HSE run on As2 Se3 (C2/m, No. 12), Zn_As center, on the 4i site with 6 Se neighbours at a mean 2.68 Å finished: dNN(Zn–Se) at q = -1 = 2.46 Å, Zn off-site displacement, q = -1 = 0.49 Å